Calculated properties

ScPd4Cu (Cmmm, No. 65) | r2SCAN meta-GGA | plasma frequency: 4.46 eV | rms Fermi velocity: 6.11 ×10⁵ m/s | resistivity times mean free path: 17.0 ×10⁻¹⁶ Ω m² | lowest plasma frequency: 4.12 eV | highest plasma frequency: 4.62 eV | resistivity times mean free path along best axis: 15.5 ×10⁻¹⁶ Ω m²
La2Y2Ag (I4/mmm, No. 139) | r2SCAN meta-GGA | interband ε2 (3 eV): 8.5 | interband ε2 (5 eV): 4.0
BaPt2ZnSn (I-4m2) | r2SCAN meta-GGA | elastic constant (C11): 110 GPa | elastic constant (C12): 63.5 GPa | elastic constant (C13): 80.2 GPa | elastic constant (C33): 122 GPa | elastic constant (C44): 32.3 GPa | elastic constant (C66): 9.6 GPa
Ca3AuZn (C2/m, No. 12) | r2SCAN meta-GGA | reflectance (450 nm): 60 % | reflectance (550 nm): 70 % | reflectance (633 nm): 72 % | reflectance (650 nm): 73 %
Ca3AgGe3 (C2/m, No. 12) | r2SCAN meta-GGA | energy of formation: -0.67 eV per atom
Ba3SeS2 (Immm, No. 71) | r2SCAN+rVV10 | mean Bader basin volume (Ba): 28.0 Å³ | mean Bader basin volume (Se): 42.1 Å³ | mean Bader basin volume (S): 38.2 Å³
Y2CoNi3Ga4 (P-4m2, No. 115) | r2SCAN meta-GGA | volume: 16.1 Å³ per atom
Ta5GeB2 (I4/mcm, No. 140) | r2SCAN meta-GGA | quadrupole coupling size (B): 0.730 MHz | highest NQR line (B): 0.367 MHz
Ruddlesden-Popper Ca4Mn3O10 | r2SCAN+U | distance to the next valence band of its spin: 0.00 eV
C6H16CoN10O8 (P-1) | r2SCAN+rVV10 | mean spins with what they induce (Co): 3 μB
CoMn2(PO4)3 (P-1, No. 2) | HSE06 hybrid DFT | calculated least direct gap: 2.20 eV
Fr2AgMoCl6 (Fm-3m, No. 225) | r2SCAN+U+rVV10 | electron density of states mass: 0.53 m_e | effective density of conduction states at 300 K: 9.6e+18 per cm³ | distance to the next conduction band of its spin: 0.32 eV | hole mass: 4.1 m_e | hole density of states mass: 5.8 m_e | effective density of valence states at 300 K: 3.5e+20 per cm³
CaIrB (P-6m2, No. 187) | r2SCAN meta-GGA | interband ε2 (0.5 eV): 103 | interband ε2 (0.75 eV): 18 | interband ε2 (1 eV): 6.2 | interband ε2 (1.25 eV): 3.2 | interband ε2 (1.5 eV): 2.1 | interband ε2 (2 eV): 6.1
Ba2La4CuPtO10 (Cmmm, No. 65) | HSE06 hybrid DFT | sizes of the largest moments within atomic spheres (Cu): 0.68 μB
AlTi2VO6 (P1, No. 1) | r2SCAN+U | mean electron mass: 8.50 electron masses
Y6RuSb2 (P-62m, No. 189) | r2SCAN+rVV10 | energy of formation: -0.78 eV per atom
C5H10N2O8Zn (P-1, No. 2) | r2SCAN + SOC | r2SCAN gap with the coupling: 4.07 eV
WMoB2 (Amm2, No. 38) | r2SCAN meta-GGA | interband ε2 (3 eV): 13 | interband ε2 (5 eV): 15
SrNiAs (I4_1md, No. 109) | r2SCAN meta-GGA | states at the Fermi level: 0.59 per eV per atom
hafnium tin carbide MAX phase | r2SCAN meta-GGA | electrons per atom (filled shells, Hf 5d): 3.0 | electrons per atom (filled shells, Sn 5s): 1.4 | band centre from the Fermi level (filled shells, Sn 5s): -7.91 eV | electrons per atom (filled shells, Sn 5p): 2.8 | band centre from the Fermi level (filled shells, Sn 5p): -3.42 eV | electrons per atom (filled shells, C 2p): 3.3
Pu(SeO3)2 (P21/c) | HSE06 hybrid DFT | calculated band gap: 2.72 eV
Cu4Au3Al (P4/mmm, No. 123) | r2SCAN meta-GGA | states at the Fermi level: 0.27 per eV per atom
Cd2OS (Cm) | r2SCAN meta-GGA | distance to the next valence band: 0.14 eV
Sc4AuC2Bi (P-6m2, No. 187) | r2SCAN meta-GGA | states at the Fermi level: 0.40 per eV per atom
Cu2AgAu3 (P4/mmm, No. 123) | r2SCAN meta-GGA | states at Fermi level with spin-orbit coupling: 0.28 per eV per atom
Fr2ErAgBr6 (Fm-3m, No. 225) | r2SCAN+rVV10 | energy of formation: -1.81 eV per atom
Tl2Cd2TeO6 (C2/m, No. 12) | r2SCAN meta-GGA | shear modulus: 25.5 GPa | Young's modulus: 68.7 GPa | Poisson ratio: 0.35 | density: 7.80 g/cm³ | hydrostatic bulk modulus: 71.4 GPa | universal anisotropy index: 1.8
Sc4NiRh2 (R-3m, No. 166) | r2SCAN meta-GGA | reflectance (450 nm): 35 % | reflectance (550 nm): 46 % | reflectance (633 nm): 57 % | reflectance (650 nm): 58 %
Ba4FePu3O12 (P-1, No. 2) | r2SCAN+U | electrons per atom (filled shells, Pu 5f): 4.8 | band centre from the valence band top (filled shells, Pu 5f): -1.67 eV | electrons per atom (filled shells, O 2p): 4.9 | band centre from the valence band top (filled shells, O 2p): -2.87 eV
Ba4Pt3Ag (Pmm2) | r2SCAN meta-GGA | field gradient Vzz (Ag): 9.06 ×10²¹ V/m² | field gradient's asymmetry (Ag): 0.61
TaFe2Zn (Fm-3m, No. 225) | r2SCAN meta-GGA | states at the Fermi level: 1.15 per eV per atom
La2Ag2SnSi (P3m1, No. 156) | r2SCAN meta-GGA | resistivity times mean free path along worst axis: 285 ×10⁻¹⁶ Ω m²